Computed values

Compound; Symmetry; System; Functional; Remark; Result; lab value
ordered AlP0.5As0.5; R3m; -; PET-MAD-S 1.6 (machine-learned potential); without LO-TO splitting; highest optical phonon frequency at Γ 413 cm⁻¹; -
BaSrTi2O6; Cm; +3% biaxial strain in the (001) plane; DFT (r2SCAN); -; "lowest ω_opt(Γ) (< 0 if imaginary) 88.21 cm⁻¹; orientationally averaged electronic relative permittivity ε_r,∞ 5.021; n_∞ (orientational average) 2.241"; Ba0.5Sr0.5TiO3 (alloy, Pm-3m): electronic permittivity = 5.48 (298 K, square of refractive index, film deposited at 50% OMR, refractive index squared), refractive index = 2.37 (film, at 600 nm, 298 K)